DFT results

crystal & symmetry & system & method & remark & result \\
\hline
YGaF6 & Fm-3m & - & HSE06 & - & formation energy per atom -3.57 eV/atom \\
InGa2BP4 & R3m & -0.5% biaxial strain in the (0001) plane & vdW-DF-cx & - & calculated minimum direct band gap 0.165 eV \\
C1 Hf2 N2 Ta2 & Imm2, no. 44 & - & r2SCAN & - & cell volume per atom 12.7 Å³ per atom \\
Li2 Na1 S1 Se8 & Imm2, no. 44 & - & HSE06 & - & formation energy per atom -0.37 eV/atom \\
Ga1 In1 N4 Sc2 & Amm2, no. 38 & -3.6% uniaxial deformation along [100], cell otherwise fixed & PBEsol & - & total energy per atom referenced to zero strain 14.91 meV/atom; uniaxial tensile stress (negative in compression) -9.495 GPa \\
Cu1 Hf1 Ni1 Rh1 & Pmmm, no. 47 & -1.6% isotropic strain within the (001) plane & r²SCAN+rVV10 & - & calculated band gap 0.00 eV \\
As2 Ba2 Mg2 O1 & I4/mmm, no. 139 & - & MACE-MPA-0 (machine-learned potential) & - & lowest ω_opt(Γ) (< 0 if imaginary) 62.24 cm⁻¹ \\
Ge1 Li2 Se4 Th1 & P2/m, no. 10 & - & PBEsol & - & CBM effective mass 0.65 mₑ \\
Bi1 Rh1 Ti1 & F-43m, no. 216 & - & HSE06 & - & formation energy per atom -0.74 eV/atom \\
Ga3NPAs & P3m1 & - & HLE17 & - & density of electronic states g(E) within roughly 0.2 eV on either side of the Fermi level 0.076 states/eV per atom \\
Cd3 Ga2 Si2 Sr2 Zn1 & C2, no. 5 & - & PBEsol & - & cell volume per atom 21.3 Å³ per atom \\
LiAgB2S4 & I-4 & - & HSE06 & without LO-TO splitting & top zone-centre optical mode 691 cm⁻¹ \\